Simulation summary

Li2SnSe2Te [Cmc21] (at 0.5 GPa) was studied in DFT-HSE06, where its calculated bandgap energy equals 2.31 eV.
Within N12, C8H8N18O8 [P-1] is found to have a calculated bandgap energy of 1.68 eV.
Within DFT-HSE06, Sc2Al3InN6 [P1] is found to have a calculated bandgap energy of 4.14 eV.
Within DFT-PBEsol, Ti6Cr5Al [Immm] is found to have a calculated bandgap energy of 0.00 eV.
Hg3Mg5S7Se [P3m1] (+2% biaxial strain in the (0001) plane, other dimensions held) was studied in DFT-PBEsol, where its calculated bandgap energy equals 0.58 eV.
Measurements on Sc2S3 (Fddd) find a band gap of 2.8 eV. Within LC-ωPBE, Sc2S3 [Fddd] is found to have a calculated bandgap energy of 6.69 eV.
In experiments on Se (hexagonal (grey, metallic), P3121), the band gap is 1.79 eV (300 K). Within BEEF-vdW, Se [R-3m] is found to have a calculated bandgap energy of 0.00 eV.
Na2Ba2UO2S4 [P-1] (+2.4% uniaxial strain along [001]) was studied in DFT-HSE06, where its calculated bandgap energy equals 2.67 eV.
Within optB86b-vdW, V5Se2S2 [C2/m] is found to have a calculated bandgap energy of 0.00 eV.
Within HSEsol, Cu2NiSnO4 [P2/m] (spins up-down-up-down) (remark: doubtful: the k-points may have missed a band edge, or a crossing of bands) is found to have a calculated bandgap energy of 2.04 eV.
As measured, unstrained Xe (solid) has a band gap of 9.3 eV (direct). Xe [Im-3m] (+3.6% shear strain between [001] and [110]) was studied in rVV10, where its calculated bandgap energy equals 5.66 eV.
Within HSE06@PBE, Ga6PAs5 [Cm] (-1% biaxial strain in the (010) plane) is found to have a calculated bandgap energy of 1.52 eV.
MgMnF6 [Fm-3m] (spins up-up-down-down) was studied in DFT-HSE06, where its calculated bandgap energy equals 5.16 eV.
Within SOGGA11-X, Cu2ZnSnS4 [P-42c] is found to have a calculated bandgap energy of 3.24 eV.
Cu6Pb [R-3m] was studied in DFT-r2SCAN, where its calculated bandgap energy equals 0.00 eV.
VSn2Pt2S10 [P-3m1] was studied in DFT (LDA), where its calculated bandgap energy equals 0.00 eV.
Within HSE06+D3(BJ), SnPt3Te8 [P-3m1] is found to have a calculated bandgap energy of 0.00 eV.
Within GFN1-xTB (tight binding), TaNb2WS8 [Imm2] (remark: doubtful: it relaxed to a cell whose proportions differ from the given one's by over 8%) is found to have a calculated bandgap energy of 0.00 eV.
Within PBE0, Sn2Si5C [I-4] (+3.6% biaxial strain in the (001) plane) (remark: doubtful) is found to have a calculated bandgap energy of 0.94 eV.
C4O6 [P21/c] was studied in r²SCAN+D3(BJ), where its calculated bandgap energy equals 4.01 eV.
Experiment gives unstrained YSe (Fm-3m) a band gap of 0 eV (a metal, no gap). rock-salt YSe (-0.8% uniaxial strain along [001]) was studied in DFT-HSE06, where its calculated bandgap energy equals 0.00 eV.
Within DFT-HSE06, Mg2InSbO6 [R3] (+2% uniaxial strain along [0001], other dimensions held) is found to have a calculated bandgap energy of 3.93 eV.
Within DFT-HSE06, TaVSi2As2 [P4mm] (+2.4% biaxial strain in the (110) plane) is found to have a calculated bandgap energy of 0.00 eV.
Within HSE06+D3, In5Ga3Te4Se4 [P3m1] (at 6 GPa) is found to have a calculated bandgap energy of 0.85 eV.
Within DFT (LDA), RbCl2 [I4/mmm] (+1.5% biaxial strain in the (110) plane) is found to have a calculated bandgap energy of 2.88 eV.
FrCrS2 [R-3m] (spins up-up-down-down) was studied in TASK, where its calculated bandgap energy equals 1.35 eV.
Within PBEsol+DMFT, CoNi7B4 [Amm2] (+2% uniaxial strain along [001]) is found to have a calculated bandgap energy of 0.00 eV.
NbFeIr2 [P4/mmm] was studied in DFT-PBEsol, where its calculated bandgap energy equals 0.00 eV.
Within HSE12s, LaSnO [P4/nmm] is found to have a calculated bandgap energy of 0.00 eV.
Within DFT-r2SCAN, Hf6GaSi [P-6m2] is found to have a calculated bandgap energy of 0.00 eV.
Zr3TiSe8 [Cmmm] (-1.5% uniaxial strain along [010]) was studied in GFN1-xTB (tight binding), where its calculated bandgap energy equals 0.00 eV.
YNaSn2S4 [P2/m] was studied in M11, where its calculated bandgap energy equals 5.45 eV.